Calculated properties

GaN (gallium nitride), Al_Ga-Mn_Ga pair, charge -1, spin 5/2, about C1 symmetry, nucleus: Ga with 4 N at 1.91 to 1.96 Å, 3.19 Å from the atom with the most spin; PBEsol on HSE06 geometries; quadrupole coupling eQVzz/h of ⁶⁹Ga: -9.58 MHz; net spin on the atom (in its Voronoi cell): 0.010 electrons
V (space group Im-3m), interstitial B (B_i) diffusion; RPBE on rescaled r2SCAN geometries (remark: the same calculation in r2SCAN missed its lab check on diffusivities; run without spin, though r2SCAN would give the crystal moments); migration barrier for diffusion in three dimensions (without zero-point energy): 0.55 eV; migration barrier for diffusion in three dimensions (with zero-point energy from r2SCAN): 0.52 eV
bare Ru(0001), surface Ru atom (bonded to 9 Ru, and to N and Hf of the adsorbate; 0.2 Å above the adsorbate-free surface's top heavy atom; one of 2 alike) beside intact adsorbed Hf(NEt2)4, coverage 0.63 per nm²; PBEsol ΔSCF on r2SCAN+rVV10 geometries (remark: its lab check passed, but had no case like this); core-level Ru 3d5/2 binding energy (from the Fermi level, calibrated to one measured line): 279.75 eV; core-level Ru 3d5/2 binding-energy shift (relative to the substrate's own line): -0.25 eV
2H-MoTe2 (space group P63/mmc), Er_Mo; r2SCAN+rVV10 with HSE06 band edges (remark: this method missed its lab check); highest stable charge: 0.00 e
SiH2Cl2(ads) → SiH2Cl(ads) + Cl(ads) on NbSi2(10-12) (Si termination, Br precoverage 6.5 nm⁻²), 1.53 nm² cell; RPBE//rev-vdW-DF2 (remark: the surface itself rearranges; an adsorbed state may be short-lived; the layer rearranges into a higher form than its reference, and a lower one may exist; only an estimate, as no saddle converged; the reactant is unbound in this method, so this means little); activation barrier from the adsorbed reactant: 1.99 eV
the reaction CH3N(CH3)CH2C(CH2)O* → CH3N(CH3)CHC(CH2)O* + H* on Ni/Si-terminated NiSi(010) (axes b < a < c); r2SCAN+rVV10//rev-vdW-DF2 (remark: the same calculation in rev-vdW-DF2 missed its lab check); activation barrier from the adsorbed reactant: 0.80 eV
m-ZrO2, Mg_Zr-Y_Zr pair, charge 0, spin 1/2, about C1 symmetry, nucleus: Mg with 6 O at 1.98 to 2.30 Å, part of the defect, 2.3 Å from the atom with the most spin; DD-PBE0 on HSE06 geometries (remark: the isotropic part lacks core polarization); isotropic ²⁵Mg hyperfine coupling a: 0.47 MHz; axial ²⁵Mg hyperfine coupling b (A∥ = a + 2b): -0.28 MHz
AlN (aluminum nitride), Cd_Al, charge 0, spin 1/2, about C3v symmetry, nucleus: Al with 4 N at 1.87 to 1.90 Å, 1.9 Å from the atom with the most spin, mean of 3 alike; DD-PBE0 on HSE06 geometries (remark: the isotropic part lacks core polarization); isotropic ²⁷Al hyperfine coupling a: -22.1 MHz; axial ²⁷Al hyperfine coupling b (A∥ = a + 2b): 0.75 MHz
CF2 adsorbed on diamond(111), with one H on each top C atom, coverage 1.14 per nm², intact; r2SCAN+rVV10 (remark: not checked against measurements); adsorption energy (negative if bound): -0.17 eV
amorphous GaZnO_x (Ga/Zn = 2/1), Ga atom (bonded to 4 O; 3.49 Å from the defect) at an O vacancy (charge +2; the missing O was bonded to 2 Ga and 1 Zn; nearest metals Ga at 1.9 Å, Ga at 2.2 Å, Zn at 2.5 Å, Ga at 3.4 Å and Ga at 3.5 Å); r2SCAN (remark: such values missed their lab check; a learned potential made the glass); quadrupole coupling C_Q of ⁷¹Ga: -11.7 MHz; field-gradient asymmetry η: 0.22
Ir(111) with a quarter monolayer of O adsorbed at fcc hollows in a (2×2) pattern, surface Ir atom (bonded to 9 Ir, and to I of the adsorbate; 1.2 Å below the adsorbate-free surface's top heavy atom; one of 5 alike) beside reacted TiI4 (split into I3Ti (on Ir and O) and I (on Ir)), coverage 0.98 per nm²; r2SCAN+rVV10 (remark: other products may be lower); shortest bond length Ir-Ir: 2.69 Å; longest bond length Ir-Ir: 2.77 Å; bond length Ir-I (to the adsorbate): 2.67 Å
GaAs(100)-(2×2), ending in As-S pairs, recoil ejection of AsS from the surface, kick along the outward normal to the group AsS as a whole with ligands that it shared with its neighbours, which has 2 As-Ga and 2 S-Ga bonds to the surface and whose As is outermost, 1.28 nm² cell at 0 K, one trajectory after a recoil of 7.787 eV; r2SCAN molecular dynamics; kinetic energy of the AsS along the normal (at 15.08 fs): 6.58 eV; kinetic energy of the AsS along the normal (at 31.75 fs): 4.32 eV; kinetic energy of the AsS along the normal (at 52.81 fs): 2.36 eV; kinetic energy of the AsS along the normal (at 78.18 fs): 1.47 eV; kinetic energy of the AsS along the normal (at 112.15 fs): 0.98 eV; kinetic energy of the AsS along the normal (at 150.37 fs): 0.78 eV
transition state of the gas-phase oxygen transfer IrH(PF3)3 + N2O → IrH(O)(PF3)3 + N2, triplet path, step 2 of 2; ωB97X-D3(BJ); N-O distance (bond that the reaction breaks): 1.53 Å; N-O Mayer bond order (bond that the reaction breaks): 0.73; Ir-O distance (bond that the reaction forms): 2.12 Å; Ir-O Mayer bond order (bond that the reaction forms): 0.61
bare Cu2O (111) substrate, C atom (bonded to O and 2 C, and to O of the surface) of intact adsorbed hexafluoroacetylacetone (enol), coverage 0.81 per nm²; r2SCAN ΔSCF on r2SCAN+rVV10 geometries (remark: its lab check passed, but had no case like this; another termination may be more stable; the surface is metastable, as it has a lower form; includes a rearrangement of the slab; at best metastable, as a reacted form is lower; less sure, as electrons probably drifted into a level that the hole pulls down); core-level C 1s binding energy (from the vacuum level of the adsorbate-free surface, calibrated to one measured line): 293.37 eV
first transition state in the aqueous cleavage of the Sn-O bond of Sn(OH)3-OZn(OH)(H2O)2 (a cluster model of an oxide of In, Ga, Zn or Sn, such as IGZO or ITO) by oxalic acid, 3 further explicit waters, etchant at 1 mol/L, a path on which the metal first binds the new group; at this point: Sn-O forms; B3LYP-D4/C-PCM; Sn-O distance (bond to the leaving group): 2.053 Å; magnitude of the imaginary frequency: 53 cm-1; Sn-O distance (forming bond): 2.923 Å; angle between the forming bond and the bond to the leaving group: 76 degrees
BN (space group F-43m), Cu on B's site, charge 0, spin 1, about C2v symmetry, nucleus: N with 4 B at 1.54 to 1.57 Å, 3.93 Å from the atom with the most spin, mean of 4 alike; HSE06; principal ¹⁴N hyperfine value (smallest in size): 1.07 MHz; principal ¹⁴N hyperfine value (middle in size): 1.08 MHz; principal ¹⁴N hyperfine value (largest in size): 2.56 MHz; core-polarization part of the isotropic ¹⁴N hyperfine coupling: -0.40 MHz
4H-SiC (space group P63mc), pair made of a vanadium-on-Si substitution and a H interstitial defect, on the quasi-cubic site of Si, net spin 1 μB at charge +1 and 2 μB at charge 0; HISS (remark: this method missed its lab check); transition level above valence band (+1/0): 1.27 eV; transition level below conduction band (+1/0): 2.42 eV
hydroxylated bixbyite Y2O3(111) substrate with 3.1 × 10¹⁴ bridging OH groups/cm², surface O atom (bonded to H and 3 Y; donating an H bond to O; 0.6 Å below the adsorbate-free surface's top heavy atom) beside reacted EtOH (split into C2H5O (on Y) and H (on O)), coverage 0.52 per nm²; r2SCAN on r2SCAN+rVV10 geometries (remark: other products may be lower); Bader charge of O (ground state): -1.43 e; Bader charge of O (with the core hole, counting its charge): -0.87 e
amorphous Al2SiO5, reaction Si-O + HCl → Si-Cl + H-O of one molecule with one Si-O bond, at one 1.61 Å bond picked as typical, with the attacked Si bonded to 4 O, and the leaving O to 2 Si at an angle of 144° to the bond, with the molecule beside it, before it reacts; r2SCAN+rVV10 (remark: a learned potential made the glass; other bonds change too); Bader charge of the attacked Si: 3.25 e; Bader charge of the leaving O: -1.64 e; Bader charge of the molecule's Cl: -0.68 e; Bader charge of the transferred H: 0.57 e
reaction [TeO(C2H3O2)(OH)4]⁻ + C2H4O2 ⇌ [TeO(C2H3O2)2(OH)3]⁻ + H2O in aqueous solution, ligand, in any protonation state: acetate; PBE0-D3(BJ)/SMD//B3LYP-D4 with 12 explicit outer waters (remark: not checked against measurements, and ωB97M-V/SMD's mean absolute error on binding constants is 2.5 log units); log10 of the equilibrium constant at 25 °C: -4.0
β-Ga2O3 (space group C2/m), Rh_Ga, octahedral Ga site, neutral, 1e20 defects/cm³; PBEsol (partly with r2SCAN force constants) + T-matrix and Boltzmann transport (remark: the same calculation in r2SCAN missed its lab check); mean phonon-defect scattering rate from the force-constant change alone (1.5 THz): 0.47 ns⁻¹; mean phonon-defect scattering rate from the force-constant change alone (2 THz): 1.8 ns⁻¹; mean phonon-defect scattering rate from the force-constant change alone (3 THz): 7.9 ns⁻¹; mean phonon-defect scattering rate from the force-constant change alone (4 THz): 25 ns⁻¹; mean phonon-defect scattering rate from the force-constant change alone (6 THz): 48 ns⁻¹
wurtzite AlN with Li on 8.33% of the cation sites and Si on 16.7% of the cation sites, stress-free, one quasi-random Al36Si8Li4N48 cell, uniform polarization reversal through the layered hexagonal structure; LDA (remark: the same calculation in r2SCAN+rVV10 missed its lab check; real films switch at far lower fields); intrinsic coercive field from the path's steepest slope (forward): 30.7 MV/cm; intrinsic coercive field from the path's steepest slope (backward): 29.9 MV/cm
a-InGaZnO4 (cooling rate 3 K/ps), O atom (bonded to 1 In and 3 Zn at 1.95 to 2.12 Å), defect-free, quenched sample 6; HSE06 on r2SCAN geometries (remark: such values missed their lab check; a learned potential made the glass); quadrupole coupling C_Q of ¹⁷O: 1.83 MHz
HfO2 (space group Pca21), Al on Hf's site, net spin 2 μB at charge +1 and 1 μB at charge 0; HSE06 + one-dimensional multiphonon theory (remark: the same atoms are lower as another defect; such values missed their lab check badly, and real capture can be far faster); direct multiphonon capture cross-section at 300 K (hole capture at charge 0): 1.3e-15 cm²; direct multiphonon capture cross-section at 150 K (hole capture at charge 0): 5.6e-16 cm²; direct multiphonon capture cross-section at 450 K (hole capture at charge 0): 2.2e-15 cm²; direct multiphonon capture coefficient at 300 K (hole capture at charge 0): 8.4e-09 cm³/s; activation energy of the capture cross-section near 300 K (hole capture at charge 0): 0.03 eV
α-quartz SiO2, C_Si-V_O pair, net spin 0 μB at charge 0 and 1 μB at charge -1, in a metastable form at charge -1; HSE06 (remark: such energies were too low in their lab check); vertical photoionization energy (electron release from charge -1): 2.57 eV; vertical emission energy if radiative (hole capture at charge -1): 5.25 eV
a-In–Ga–Zn–O with cation ratio In:Ga:Zn = 3:1:1, O atom (bonded to 2 In and 1 Ga; 3.40 Å from the defect) at an O vacancy (charge +2; the missing O was bonded to 3 In; nearest metals In at 2.4 Å, In at 2.5 Å, In at 3.0 Å, Zn at 3.1 Å and In at 3.2 Å); HSE06 on r2SCAN geometries (remark: such values missed their lab check; a learned potential made the glass); quadrupole coupling C_Q of ¹⁷O: 5.70 MHz
alpha-Al2O3 (space group R-3c), Si on Al's site next to Zn on Al's site, charge +1, C1 symmetry, atom: the defect's Si, with 6 O as neighbours; PBEsol at r2SCAN's lattice; single-atom (Einstein) wavenumber (stiffest axis, with all other atoms held): 539 cm-1
Si0.5Ge0.5(100), with OH on each dimer's Si and H on its Ge, on alternate sides of the row, reaction O-H* + Si2Cl6 → O-Si(SiCl3)Cl2* + HCl (first ligand exchange; SiCl3 = trichlorosilyl), 1.22 nm² cell; transition-state theory on RPBE//r2SCAN+rVV10 (remark: r2SCAN+rVV10 missed its lab check on barriers; one random arrangement of the alloy; this method's largest rise lies between other states); log10 of the rate of crossing the barrier in s⁻¹ (from the gas at 1 Torr, per free site, 100 °C): -19.3; log10 of the rate of crossing the barrier in s⁻¹ (from the gas at 1 Torr, per free site, 200 °C): -15.4; log10 of the rate of crossing the barrier in s⁻¹ (from the gas at 1 Torr, per free site, 300 °C): -12.9; log10 of the rate of crossing the barrier in s⁻¹ (from the gas at 1 Torr, per free site, 400 °C): -11.1
aqueous cleavage of the Si-Si bond of SiH-Si at a corner of a ten-atom cage cut from silicon and capped with H, as on a (111) face (a cluster model of silicon) by HF with H3O⁺, 3 further explicit waters, etchant at 1 mol/L, its parts already together, direct path with no adduct; ωB97M-V/SMD//B3LYP-D4 (remark: this method missed its lab check); Gibbs energy of the reactant complex relative to the separated reactants (25 °C): 31.8 kJ/mol; Gibbs energy of the transition state relative to the separated reactants (Si-F forms, Si-Si breaks and 3 H transfers, 25 °C): 153.7 kJ/mol; Gibbs energy of the product complex relative to the separated reactants (25 °C): -30.1 kJ/mol
the reaction SiCl4* → SiCl3* + Cl* on Si-terminated PtSi(011) (axes b < a < c) precovered with 10.1 Pt per nm², 1.58 nm² cell; optB88-vdW//rev-vdW-DF2 (remark: the same calculation in rev-vdW-DF2 missed its lab check on clean surfaces' barriers); activation barrier from the adsorbed reactant: 0.29 eV; energy of the transition state relative to the gas-phase reactant: -0.45 eV
β-phase Ga2O3 (C2/m) doped on Ga sites to B/(B + Ga) = 1.67 at.% (6.3×10²⁰ B atoms/cm³), periodic array of neutral dopants, site beside 4 O, at the undoped r2SCAN lattice, site symmetry m, no spin-orbit coupling; r2SCAN (remark: not checked against measurements; another form is close in energy, and other methods may prefer it); calculated mean energy of the impurity band in the gap (above the valence band edge): 0.13 eV; calculated bottom of the impurity band in the gap (above the valence band edge): 0.11 eV; calculated top of the impurity band in the gap (above the valence band edge): 0.14 eV; filling of the impurity band in the gap: 100 %; share on B of the impurity band in the gap: 0.0 %; share on B's neighbors of the impurity band in the gap: 52 %
fluorine-terminated m-ZrO2(-111) with a F surface density of 18.0 nm⁻², reaction Zr(dmae)* + F* + Hdmae(g) → Zr(dmae)2* + HF(g) (dmae = 2-dimethylaminoethoxide) at a top Zr atom (originally bonded to 6 F; already out on the surface, 6.4 Å from its lattice site), in a rebuilt form of the surface, 1.33 nm² cell; rev-vdW-DF2//r2SCAN+rVV10 (remark: not checked against measurements; includes a rearrangement of the surface; the surface has many rebuilt forms, and lower ones may exist; the surface is metastable, as it has a lower form); reaction energy of the ligand's uptake: -0.64 eV